Simulation summary

We ran optB88-vdW//rev-vdW-DF2 on atomic Mo adsorbed on Mo(321) (remark: the same calculation in rev-vdW-DF2 missed its lab check) and found that its ΔE_form vs. Mo(s) is 0.50 eV. We ran r2SCAN+rVV10 on rescaled PBEsol geometries on the step along [1-11] on the (110) surface of Ta [Im-3m] (unreconstructed, one layer high) (remark: this method missed its lab check; run without spin, though a magnetic state lies lower) and found that its edge energy per length divided by that of the step parallel to [001] is 1.39 and its isolated-ledge energy per unit length extrapolated from vicinal surfaces with 6.7–14.7 Å wide terraces is 187.5 meV/Å. When MoO2Cl2 adsorbed on a full inhibitor layer of 2,2,6,6-tetramethyl-3,5-heptanedione (enol) (bound by Hthd + OH* → C11H19O2* + H2O; 1.4 per nm²), less one molecule per cell, on non-crystalline SiO2 with 4.1 surface OH groups per square nanometer (1.45 nm² supercell) is calculated with transition-state theory on ωB97M-V//r2SCAN+rVV10 (remark: not checked against measurements; one patch of a glass that a learned potential made; the slab has a lower form; with estimated vibrations), the Arrhenius activation energy of molecular desorption at 400 °C is 0.98 eV, the decadic logarithm of the molecular desorption rate constant in s⁻¹ at 250 °C is 8.4, the decadic logarithm of the molecular desorption rate constant in s⁻¹ at 400 °C is 10.6 and the decadic logarithm of the molecular desorption rate constant in s⁻¹ at 550 °C is 11.9. We ran RPBE//rev-vdW-DF2 on cyclopentadienyl formation on Ni(111) via cyclo[CH(O)CHCHCHCH]* → C5H5* + O* (remark: not checked against measurements) and found that its Δ_rE for separately adsorbed species is -1.07 eV. We ran harmonic transition-state theory on RPBE//rev-vdW-DF2 on Al(CH3CH(CH2)CH3)F2* → AlF2* + CH3CH(CH2)CH3* on the Al-terminated RuAl(100) surface and found that its 200 °C forward rate constant, log10(k/s⁻¹) is -0.5, its 300 °C forward rate constant, log10(k/s⁻¹) is 1.8, its 400 °C forward rate constant, log10(k/s⁻¹) is 3.5, its log10 of the reverse rate coefficient in s⁻¹ per surface site at 300 °C, for unit coverages of the reacting species is 7.4 and its log10 of the fraction of gas-phase collisions with the surface that lead to reaction at 300 °C is -2.9. We ran HSE06 hybrid DFT on Ti on Hf's site in HfZrO4 [Pc] (an ordered alloy, in its lowest form at each charge) (remark: the supercell may bias an open shell's anisotropy; not checked against measurements) and found that its sensitivity of the defect formation energy to biaxial tensile strain in the (001) plane, charge state -2, electron chemical potential at the VBM is -43 meV/% and its strain sensitivity of the charged-state formation energy at the VBM, q = -2, uniaxial tensile stress along [100], signed per unit tensile strain is 37 meV/%. We ran r2SCAN meta-GGA on Si on Ge's site at the 90° Shockley partial in Ge [Fd-3m] (Burgers vector 1/6⟨112⟩, line along ⟨110⟩, glide plane (111), core structure: glide set, with the double-period reconstruction, one defect per 16.1 Å of line) (remark: this method missed its lab check in Si) and found that its dislocation binding energy for a Fermi level 0.02 eV above the valence band maximum, positive if attractive is 0.08 eV and its dislocation binding energy for a Fermi level 0.24 eV above the valence band maximum, positive if attractive is 0.08 eV. We ran r2SCAN meta-GGA on a Ga atom (bonded to 4 O; 2.52 Å from the defect) at interstitial H (charge +1; as a hydroxyl; nearest metals Zn at 2.4 Å, In at 2.5 Å, Ga at 2.5 Å, Ga at 2.5 Å and Zn at 2.6 Å) in amorphous In-Ga-Zn-O (In:Ga:Zn = 2:1:2) (remark: such values missed their lab check; a learned potential made the glass) and found that its ⁷¹Ga NMR quadrupolar coupling parameter C_Q is 23.3 MHz and its electric field gradient asymmetry parameter is 0.36.